First-principles data

gas-phase dissociative electron attachment e⁻ + MoO2Cl(OiPr) → MoO2(OiPr) + Cl⁻
functional: PBE0-D3(BJ)//ωB97X-D3(BJ)
remark: not checked against measurements
0 K thermochemical threshold energy: 0.78 eV

gas-phase ion-pair formation e⁻ + RhCp(CO)(NMe3) → RhCp(NMe3)⁻ + CO⁺ + e⁻
functional: PBE0-D3(BJ)//ωB97X-D3(BJ)
remark: not checked against measurements; the double hybrid and the other functionals disagree; a ground state's spin is unsure
0 K thermochemical threshold energy: 16.32 eV

gas-phase dissociative ionization e⁻ + HfCpF3 → HfCpF2 + F⁺ + 2 e⁻
functional: ωB97M-V//ωB97X-D3(BJ)
remark: not checked against measurements
0 K thermochemical threshold energy: 24.19 eV

gas-phase dissociative ionization e⁻ + tBuCl → CH3CCl(CH2)CH3⁺ (rearranged) + H + 2 e⁻, parent molecule: tert-butyl chloride
functional: CCSD(T)//ωB97X-D3(BJ)
0 K thermochemical threshold energy: 11.40 eV

gas-phase DEA channel SiF₄(thf) + e⁻ → SiF₃(thf)⁻ (weakly bound fragment complex) + F, thf: tetrahydrofuran
functional: r²SCAN-D4//ωB97X-D3(BJ)
remark: not checked against measurements
0 K thermochemical threshold energy: 4.59 eV

the gas-phase dissociative electron attachment e⁻ + InCl3(AsH3) → InCl2(AsH3) + Cl⁻
functional: r²SCAN-D4//ωB97X-D3(BJ)
remark: not checked against measurements
0 K thermochemical threshold energy: 0.24 eV

formation of the FeOBr⁺/Br⁻ ion pair in electron collisions with free FeOBr₂ molecules
functional: ωB97M-V//ωB97X-D3(BJ)
remark: not checked against measurements
0 K thermochemical threshold energy: 8.59 eV

the gas-phase ion-pair formation e⁻ + WCl5(OH2) → WCl4(OH2)⁺ + Cl⁻ + e⁻
functional: B2GP-PLYP-D3(BJ)//ωB97X-D3(BJ)
remark: not checked against measurements
0 K thermochemical threshold energy: 6.84 eV

e + InHI₂ → H + InI₂+ + 2e (dissociative ionization, gas phase)
functional: PBE0-D3(BJ)//ωB97X-D3(BJ)
remark: not checked against measurements
0 K thermochemical threshold energy: 9.95 eV

the gas-phase dissociative ionization e⁻ + BH2(NEt2) → BH2⁺ + NEt2 + 2 e⁻
functional: B2GP-PLYP-D3(BJ)//ωB97X-D3(BJ)
remark: not checked against measurements
0 K thermochemical threshold energy: 13.75 eV

loss of Br⁻ from TeO₂Br on gas-phase electron attachment to leave neutral TeO₂
functional: ωB97M-V//ωB97X-D3(BJ)
remark: not checked against measurements
0 K thermochemical threshold energy: -2.55 eV

the gas-phase dissociative ionization e⁻ + Hf(EtCp)(NMe2) → Hf(EtCp)⁺ + NMe2 + 2 e⁻
functional: r²SCAN-D4//ωB97X-D3(BJ)
remark: not checked against measurements; a ground state's spin is unsure
0 K thermochemical threshold energy: 9.49 eV